MACE-MPA-0+D3(BJ) (machine-learned potential) predicts that a silicon-on-arsenic substitution (SiAs) (site 3 of 4) in As4Ga6PSb in Pmm2, orthorhombic (1-in-8 replacement) has an energy of substitution of 1.1 eV. PBEsol predicts that a silicon-on-gallium substitution (SiGa) (site 3 of 4) in Ga4InN5 in Cm, monoclinic (1-in-12 replacement) has an energy of substitution of -0.5 eV. HSE06 gives a silver-on-ruthenium substitution (AgRu) in RuSn4Zn in I4/mcm, tetragonal (1-in-4 replacement) an energy of substitution of 2.8 eV. PET-MAD-S 1.6 (machine-learned potential) gives a cadmium-on-silicon substitution (CdSi) in fluorite-type nickel disilicide (1-in-32 replacement) an energy of substitution of 0.5 eV. PBEsol predicts that Hg substituting for In in PtIn2 in Fm-3m (1 in 16) has an energy of substitution of 0.6 eV. r2SCAN gives a tungsten-on-platinum substitution (WPt) in NiAs-type PtSn in P63/mmc, hexagonal (1-in-16 replacement) (remark: doubtful) an energy of substitution of 3.4 eV. PBEsol gives a copper-on-rhodium substitution (CuRh) in RhSnZr6 in Pm-3, cubic (1-in-4 replacement) an energy of substitution of 1.2 eV. r2SCAN gives a cadmium-on-silver substitution (CdAg) in AgAl7Ca2 in P-4m2, tetragonal (1-in-4 replacement) an energy of substitution of 0.2 eV. r2SCAN+D3(BJ)-ATM predicts that a cesium-on-barium substitution (CsBa) in Ba2CaF6 in Immm, orthorhombic (1-in-8 replacement) has an energy of substitution of 7.4 eV. PET-OMAD-S+D3(BJ) (machine-learned potential) gives Br substituting for Se (site 3 of 3) in Ga4Se3S in Pmc21 (1 in 12) an energy of substitution of 0.4 eV. vdW-DF predicts that a platinum-on-silver substitution (PtAg) in Ag2LaY in Fm-3m, cubic (1-in-16 replacement) (remark: doubtful: it includes the strain energy of another functional's geometry) has an energy of substitution of -2.0 eV. PBEsol gives Se substituting for I in Cs2CaCl2I2 in I4/mmm (1 in 10) an energy of substitution of 2.6 eV. PBEsol gives N substituting for O (3-fold site) in Na2MnTeO6 in R3 (1 in 24) an energy of substitution of 4.0 eV. HSE06 predicts that a vanadium-on-molybdenum substitution in Cr4MoNb in F-43m, cubic (1-in-4 replacement) (remark: doubtful: it includes the strain energy of another functional's geometry) has an energy of substitution of -0.4 eV. PET-OMat-S+D3(BJ) (machine-learned potential) predicts that a phosphorus-on-sulfur substitution (PS) (site 1 of 3) in Pt4S4SeTe3 in Cm, monoclinic (1-in-12 replacement) has an energy of substitution of 0.3 eV. r2SCAN gives Hf substituting for Ti in Pb2TiNbO6 in P4/mmm (1 in 4) (remark: doubtful) an energy of substitution of -0.6 eV.